Simulation summary

crystal; space group; functional; result
Hg4Se3S5O28; P1; HSE06+D3; E_f -0.88 eV atom⁻¹
KBiCo2O6; P312; r2SCAN; E_f -1.32 eV atom⁻¹
single-layer MoS2 with 1 extra C and 2 missing S (structure 968907); -; PBEsol; energy relative to the initial configuration -1.17 eV
Li4OsO6; C2/m; r2SCAN+rVV10; magnetic moment per atom 0.00 Bohr magnetons per atom